According to RPBE, Sn_3/NH-TiN(111) (full NH layer on the next N sites) (unreacted with the surface) (remark: the same calculation in r2SCAN+rVV10 missed its lab check; an idealized termination) has an energy of the heaped or upright form less the flat-lying form of 0.00 eV.
At the rev-vdW-DF2 level, a 4-atom Nb cluster on monolayer WSe2 (unreacted with the surface) (remark: the same calculation in r2SCAN+rVV10 missed its lab check) shows an energy of the heaped or upright form less the flat-lying form of -0.20 eV.
At the RPBE level, Mn_6 cluster on the clean distorted cubic TaN(100) surface (unreacted with the surface) (remark: the same calculation in r2SCAN+rVV10 missed its lab check; a larger cell may hold a lower, longer shape; rests on an intact structure that is metastable against reacting with the surface; a soft, vacancy-free slab, unlike the real crystal) shows an energy of the heaped or upright form less the flat-lying form of -0.33 eV.
According to r2SCAN+rVV10, Pt_4 on clean β-Si3N4(0001) (unreacted with the surface) (remark: this method missed its lab check; the surface is metastable, as it has a lower form) has an energy of the heaped or upright form less the flat-lying form of 0.59 eV.
At the DFT-PBEsol level, a 5-atom Ta cluster on the bare, p(2×2)-reconstructed Si(100) surface with buckled dimers (unreacted with the surface) (remark: the same calculation in r2SCAN+rVV10 missed its lab check; an atom lies within the surface; a larger cell may hold a lower, longer shape; rests on an intact structure that is metastable against reacting with the surface; the flat form isn't level) shows an energy of the heaped or upright form less the flat-lying form of -0.52 eV.
At the rev-vdW-DF2 level, Rh_3 cluster on α-cristobalite SiO2(101) with 4.9 single silanols per nm² (unreacted with the surface) (remark: the same calculation in r2SCAN+rVV10 missed its lab check; may include a change of the surface itself; rests on an intact structure that is metastable against reacting with the surface; the flat form isn't level) shows an energy of the heaped or upright form less the flat-lying form of -0.24 eV.
According to rev-vdW-DF2, a 3-atom Rh cluster on fluorinated α-Al2O3(0001), with 15.3 bridging F per nm² (unreacted with the surface) (remark: the same calculation in r2SCAN+rVV10 missed its lab check; the flat form may be barely stable, or a saddle) has an energy of the heaped or upright form less the flat-lying form of -0.04 eV.
According to rev-vdW-DF2, Mn_5 cluster on monolayer MoS2 (unreacted with the surface) (remark: the same calculation in r2SCAN+rVV10 missed its lab check) has an energy of the heaped or upright form less the flat-lying form of -0.91 eV.